Simulation summary

r2SCAN+rVV10 predicts that Ta2Nb3VN6 (P3m1) (P3m1 order with 0% unlike pairs) (remark: doubtful: it includes the strain energy of another functional's geometry) has an energy relative to the P3m1 order with 10% unlike pairs of 1.299 meV/atom.